We ran optB88-vdW//rev-vdW-DF2 on the reaction Mo(PhEt)2* → Mo(cyclo[C(CHCH3)CHCHCHCHCH])(PhEt)* + H* on Mo(110) precovered with 4.6 CN per nm² (1.75 nm² cell, PhEt: ethylbenzene) (remark: this method puts whole depositions too far uphill) and found that its energy change of the surface reaction, each species adsorbed on its own is -0.36 eV.
We ran r2SCAN+rVV10//rev-vdW-DF2 on the decomposition step of surface-bound cyclic CCH(O)CH2CH2CCHCH2CH2 to cyclic CCH(O)CH2CH2CCHCH2CH plus adsorbed H on Rh(211) (remark: not checked against measurements; the slab's lower magnetic state isn't used) and found that its energy change of the surface reaction, each species adsorbed on its own is -0.56 eV.
We ran rev-vdW-DF2//r2SCAN+rVV10 on the etch step (*Si)SiF3 + *Ge-F → *Si + *Ge + SiF4(g) (SiF4 leaving, with a neighbour's F; once the site has reacted with 2 F2; Ge in place of one of the site's Si neighbours) on mono-F-terminated Si(100)-(2×1) (one F bonded to each dimer atom) (surface area of 1.18 nm² per cell) (remark: r2SCAN+rVV10 missed its lab check on desorption) and found that its energy of reaction with the products at infinite separation is -0.20 eV and its E_des of the gaseous product is 0.31 eV.
When the reaction HCl* → Cl* + H* on Si-terminated tetragonal MoSi2(112) precovered with 3.2 CH per nm² (1.24 nm² cell) is calculated with optB88-vdW//rev-vdW-DF2 (remark: not checked against measurements), the energy change of the surface reaction, each species adsorbed on its own is -2.17 eV.
When HCOOH(a) → HCO(a) + OH(a) on the copper (111) surface is calculated with optB88-vdW//rev-vdW-DF2 (remark: not checked against measurements), the energy change of the surface reaction, each species adsorbed on its own is 0.84 eV.
When the reaction CHNH2* → CNH2* + H* on Ru(10-15) is calculated with rev-vdW-DF2 (remark: not checked against measurements), the energy change of the surface reaction, each species adsorbed on its own is -0.61 eV.
When the reaction [C4H9S]* + HfCp2Me2 → Me* + [C4H9S]Hf(C5H5)2Me (HfCp2Me2 = bis(cyclopentadienyl)dimethylhafnium) at a full inhibitor layer of butanethiol (bound by BuSH + OH* → C4H9S* + H2O; 3.3 per nm²), less one molecule per cell, on a-HfO2 with an OH site density of 6.7 sites/nm² (A = 1.19 nm² per cell) is calculated with HSE06-D3(BJ)//r2SCAN+rVV10 (remark: not checked against measurements; one patch of a glass that a learned potential made), the final-state energy with products adsorbed, relative to reactants at infinite separation is 0.18 eV and the reaction energy between isolated reactants and isolated products is 1.68 eV.
When CH3C(CH2)CH3* dissociation to CH3C(CH2)CH2* + H* on the NiAl(110) surface exposing both Al and Ni is calculated with RPBE//rev-vdW-DF2 (remark: not checked against measurements), the energy change of the surface reaction, each species adsorbed on its own is 0.59 eV.
We ran rev-vdW-DF2 on the reaction cyclo[CH2CH2CH2CH2CHCH]* → cyclo[CH2CH2CH2CHCHCH]* + H* on Si-terminated Mo3Si(110) (remark: not checked against measurements) and found that its energy change of the surface reaction, each species adsorbed on its own is -0.10 eV.
When splitting of chemisorbed CH3CHCHC into adsorbed CH2CHCHC and a hydrogen adatom on Al-terminated RuAl(100) is calculated with rev-vdW-DF2 (remark: not checked against measurements), the energy change of the surface reaction, each species adsorbed on its own is 0.32 eV.
When HCOOH(a) → HCO(a) + OH(a) on the iridium (111) surface is calculated with RPBE//rev-vdW-DF2 (remark: not checked against measurements), the energy change of the surface reaction, each species adsorbed on its own is 0.38 eV.
When the elementary step *Al(N(CH3)2)(CH3) → *Al(N(CH3)2) + *CH3 on Al3Ta(110) (Al termination) is calculated with optB88-vdW//rev-vdW-DF2 (remark: this method puts whole depositions too far uphill), the energy change of the surface reaction, each species adsorbed on its own is 0.82 eV.
When the reaction O-H* + Hf(NEtMe)4 → O-Hf(NEtMe)3* + HNEtMe (with further changes of bonds; Hf(NEtMe)4 = tetrakis(ethylmethylamido)hafnium) on a-SiO2 with an OH site density of 4.1 sites/nm² (A = 1.45 nm² per cell) is calculated with HSE06-D3(BJ)//r2SCAN+rVV10 (remark: not checked against measurements; one patch of a glass that a learned potential made; other bonds change too; the slab has a lower form), the final-state energy with products adsorbed, relative to reactants at infinite separation is -3.51 eV, the reaction energy between isolated reactants and isolated products is -2.17 eV and the by-product desorption energy is 1.35 eV.
We ran ωB97M-V//r2SCAN+rVV10 on the reaction N-H* + Ru(EtCp)2 → N-Ru(EtCp)* + EtCpH (Ru(EtCp)2 = bis(ethylcyclopentadienyl)ruthenium) at a full inhibitor layer of butyltrihydroxysilane (bound by Si(nBu)(OH)3 + NH2* → SiC4H11O3* + NH3; 3.4 per nm²), less one molecule per cell, on amorphous Si3N4 with 4.3×10¹⁴ cm⁻² NH2 and 4.3×10¹⁴ cm⁻² NH (A = 1.16 nm² per cell) (remark: not checked against measurements; its edge-sharing tetrahedra may be unusually reactive; one patch of a glass that a learned potential made; the reference layer relaxed to a lower form; the slab has a lower form) and found that its final-state energy with products adsorbed, relative to reactants at infinite separation is 1.67 eV.
When the reaction Al(CH3CH(CH2)CH3)2(CH2CHCH2)* → Al(CH3CH(CH2)CH3)(CH2CHCH2)* + CH3CH(CH2)CH3* on Al/Rh-terminated RhAl(110) is calculated with rev-vdW-DF2 (remark: this method puts whole depositions too far uphill; a bond is so stretched that an adsorbate may be little more than its pieces), the energy change of the surface reaction, each species adsorbed on its own is -0.04 eV.
We ran rev-vdW-DF2//r2SCAN+rVV10 on the reaction HfI4 → HfI3* + I* at a full inhibitor layer of butylphosphonic acid (bound by BuPO3H2 → PC4H10O3* + ½ H2; 5.4 per nm²), less one molecule per cell, on clean (110) facet of W (A = 1.48 nm² per cell) (remark: not checked against measurements; the inhibitors move aside, over an unknown barrier; the reference layer relaxed to a lower form) and found that its final-state energy with products adsorbed, relative to reactants at infinite separation is 0.72 eV.
We ran optB88-vdW//rev-vdW-DF2 on the SiCl3N(CH3)2* → SiCl2N(CH3)2* + Cl* step on the Ni-terminated δ-Ni2Si(100) slab (axes b < a < c) (remark: not checked against measurements) and found that its energy change of the surface reaction, each species adsorbed on its own is -0.94 eV.
We ran RPBE//rev-vdW-DF2 on the reaction SiCl2N(CH3)2* → SiClN(CH3)2* + Cl* on Si-terminated ZrSi2(021) (axes c < a < b) (remark: not checked against measurements) and found that its energy change of the surface reaction, each species adsorbed on its own is -0.39 eV.
We ran r2SCAN+rVV10 on the reaction Cl* + H* → HCl(g) (recombinative desorption) at neighbouring atoms of two dimers in one row (Si-Cl and Si-H) on otherwise clean Si(001)-2×1, with one C atom in the nearest like top site that isn't bonded to the site (2.36 nm² cell) (remark: not checked against measurements; a state with two lone dangling bonds may have a lower, spin-polarized form) and found that its E_rxn to fully separated products is 2.83 eV.
When the reaction Co(tmeda)Cl2* → CoCl2* + tmeda* on Al/Co-terminated CoAl(110) (tmeda: tetramethylethylenediamine) is calculated with optB88-vdW//rev-vdW-DF2 (remark: this method puts whole depositions too far uphill), the energy change of the surface reaction, each species adsorbed on its own is -0.23 eV.
When the reaction TiF4* + Si* → TiF3* + SiF* on Si-terminated C54-TiSi2(111) precovered with 8.8 Si per nm² (1.36 nm² cell) is calculated with rev-vdW-DF2 (remark: this method puts whole depositions too far uphill), the energy change of the surface reaction, each species adsorbed on its own is -0.15 eV.